Computed values

DFT (PBEsol) gives CaBi2S4 (I422, no. 97) (on the lattice of CaIn2S4) a calculated band-gap energy of 0.00 eV.

MS-B86bl gives MgAu2CoC (P4/mmm, no. 123) a calculated band-gap energy of 0.00 eV.

DFT (PBEsol) gives Ca2AgPt3 (R-3m, no. 166) a calculated band-gap energy of 0.00 eV.

DFT (PBEsol) gives Ba2SrLu4O9 (R32) (at 5 GPa) a calculated band-gap energy of 3.04 eV.

HSEsol gives Y3TaO7 (Cmcm) a calculated band-gap energy of 4.98 eV.

HSEsol gives SrNiGa6 (P4/mmm) a calculated band-gap energy of 0.00 eV.

SCAN gives VAu (P4/mmm, no. 123) a calculated band-gap energy of 0.00 eV.

HSE06 hybrid DFT predicts that cubic Nb3Sn (-3% biaxial strain in the (110) plane) has a calculated band-gap energy of 0.00 eV. When unstrained Nb3Sn (A15, Pm-3n) is measured, the band gap is 0 eV (a metal, no gap).

optB88-vdW gives AlP2N3 (P-3m1) a calculated band-gap energy of 0.00 eV.

r2SCAN meta-GGA predicts that La2Pd2Cu (C2/m) has a calculated band-gap energy of 0.00 eV.

HISS predicts that Ba2ScBiN6 (P4/mmm, no. 123) (+2.4% uniaxial strain along [110]) has a calculated band-gap energy of 0.00 eV.

HSEsol predicts that Li4SrCS (P-6m2) has a calculated band-gap energy of 0.86 eV.